Calculated properties

InGaZnO4(11-20) covered by InS(010); r2SCAN+rVV10; interface separation energy 1.50 J/m2; shortest interatomic distance across the interface 2.17 Å; potential step due to the interface dipole 2.00 eV
ScPd3(110) covered by Sn(100), fit 4; r2SCAN+rVV10; interface separation energy 2.86 J/m2; shortest interatomic distance across the interface 2.62 Å; Φ(film) − Φ(substrate) -0.311 eV
Cmc21 Bi2GeO5(100) on Pm-3m TlCl(110), fit 3; r2SCAN+rVV10 with HSE06 band edges; valence band offset ΔEv (positive if lower in the substrate) -1.22 eV; conduction band offset ΔEc (positive if lower in the substrate) 0.0415 eV
B20 RuSi; DFT-r2SCAN; misfit strain for the best symmetry-preserving match to Si(111) 0.2 %; minimum coincidence cell area A_min on Si(111) (misfit ≤ 2%) 38 Å²; in-plane strain for the best simple symmetry-conserving match to the silicon (111) substrate 0.2 %; strain ε at the optimal simple lattice match with Si(111) 0.2 %
Cmce Bi2TeO6(010) on F-43m GaP(100); r2SCAN+rVV10; interface separation energy 1.87 J/m2; shortest interatomic distance across the interface 1.58 Å; potential step due to the interface dipole 2.01 eV
CdF2(111) with a Pd(111) overlayer; r2SCAN+rVV10 (remark: this method failed a lab check: a work of adhesion's change between two substrates); work of interfacial separation per unit area 0.820 J/m2; work of adhesion (lesser of the work of separation and twice the metal surface energy) 0.817 J/m2; wetting angle 125 deg
CdAs2(100) deposited on WS2(0001); r2SCAN+rVV10 with HSE06 band edges; valence band offset ΔEv (positive if lower in the substrate) 1.01 eV; conduction band offset ΔEc (positive if lower in the substrate) 0.415 eV
Ni6GaTe2 (space group I4mm); DFT-r2SCAN; crystallographic density Dx 8.68 g cm⁻³; decomposition energy ΔEd (compound minus competing phases) 52 meV/atom; cohesive energy of the solid 4.12 eV per atom; N(EF) 0.52 per eV per atom
Rh2ZnSi (space group Fm-3m); DFT-r2SCAN; modulus of rigidity (G) 72 GPa; elastic modulus (E) 197 GPa
LaOS(201) covered by LaMg(100); r2SCAN+rVV10 (remark: this method failed a lab check: work of separation); interface separation energy 2.55 J/m2
two-layer TaRuTe4 slab; r2SCAN+rVV10 (remark: this method failed a lab check: work of separation); separation work 0.355 J/m2
AlWO4(20-1) covered by PdAs2(100); r2SCAN+rVV10; shortest interatomic distance across the interface 1.85 Å; potential step due to the interface dipole -0.437 eV
MnAs(10-10) covered by Pt(100); r2SCAN+rVV10; interface separation energy 3.36 J/m2; shortest interatomic distance across the interface 2.38 Å; Φ(film) − Φ(substrate) 0.903 eV
Ag(110) covered by Ta(110); r2SCAN+rVV10; interface separation energy 3.01 J/m2; shortest interatomic distance across the interface 2.72 Å; Φ(film) − Φ(substrate) 0.701 eV
P-6m2 TaN(10-10) on R-3m BaTiF6(11-20); r2SCAN+rVV10 with HSE06 band edges (remark: this method failed a lab check: a barrier's change between two metals on one substrate); Schottky barrier height for electrons 0.792 eV; Schottky barrier height for holes 5.85 eV
junction between CaHfO3 and CaSnO3, pseudomorphic on KNbO3(001); a dielectric-dependent hybrid + SOC; valence band offset ΔEv (positive if lower in the second layer) 0.341 eV; calculated band gap of the first layer 6.68 eV; calculated band gap of the second layer 4.79 eV